Simulation summary

compound & space group & system & method & remark & result & experiment \\
\hline
AlNi$_2$Y & P4/mmm, #123 & - & PET-OMat-S (machine-learned potential) & - & formation energy -0.42 eV/atom & - \\
ordered Ba$_{0.75}$Ca$_{0.25}$Se & P4/mmm, #123 & -4.5% [110] uniaxial strain & DFT (PBEsol) & without LO-TO splitting & highest zone-center phonon 183 cm-1 & - \\
SiC & I2$_1$2$_1$2$_1$, #24 & - & HSE12 & - & theoretical band gap 0.17 eV & SiC (6H): band gap = 3.02 eV (at low temperature) \\
CdPd$_2$V & Cmmm, #65 & - & HSEsol & - & density of states within about 0.4 eV of the Fermi level 0.489 states/eV per atom & - \\
PtLaI & P$\bar{3}$m1, #164 & +1.5% (0001) biaxial strain & HSE06+D3 & - & volume 33.1 Å³/atom & - \\
TiRu2In & Fm-3m & - & DFT (PBEsol) & - & elastic constant C44 93.26 GPa; Drude plasma energy (mean over directions) 4.088 eV; resistivity times mean free path, ρλ (mean over directions) 9.939 10⁻¹⁶ Ω m²; Poisson's ratio (Hill average) 0.338; longitudinal speed of sound in a polycrystal 5.630 km/s; transverse speed of sound in a polycrystal 2.787 km/s & - \\
Ge$_3$S$_2$Se & Immm, #71 & - & PET-MAD-S 1.6 (machine-learned potential) & - & lowest optical phonon at the zone centre (negative if imaginary) -147.0 cm⁻¹ & - \\
CaAgCu & P4/nmm & - & DFT (PBEsol) & - & formation energy -0.10 eV/atom & - \\